Task: estimate the DFT (PBEsol) result for tetragonal Na₂N₃I (P4/mbm, tetragonal).
Answer: elastic modulus C33 53.90 GPa, elastic modulus C44 2.79 GPa and Poisson's ratio νH in the Hill approximation 0.362

Task: estimate the DFT (PBEsol) result for tetragonal MgSnN₂ (I4₁/amd, tetragonal).
Answer: elastic modulus C33 256.7 GPa, elastic modulus C44 159.2 GPa, Poisson's ratio νH in the Hill approximation 0.193, longitudinal sound velocity vl (polycrystalline) 7.216 km s⁻¹, speed of sound (shear waves, polycrystal) 4.450 km s⁻¹ and elastic-constant Debye temperature TD 653.5 K

Task: estimate the DFT (PBEsol) result for trigonal Mg₃Hg₂ZnTe₆ (P3m1, trigonal).
Answer: elastic modulus C33 65.92 GPa, elastic modulus C44 11.32 GPa, Poisson's ratio νH in the Hill approximation 0.348, longitudinal sound velocity vl (polycrystalline) 3.237 km s⁻¹, speed of sound (shear waves, polycrystal) 1.563 km s⁻¹ and elastic-constant Debye temperature TD 163.3 K

Q: What does rev-vdW-DF2 give for AlSi2HS (P3m1)?
A: The elastic modulus C33 is 24.60 GPa, the elastic modulus C44 is 12.18 GPa and the Poisson's ratio νH in the Hill approximation is 0.213.